Simulation summary

| crystal | space group | system | functional | theoretical band gap Eg [eV] | expt. |
|---|---|---|---|---|---|
| W | Pm-3n | - | HSE03 | 0.0 | band gap = 0 eV (β, a metal, no gap) |
| CsPdRbSe2 | Imm2 | (010) face, 19.0 Å slab | HSE12 | 1.5 | - |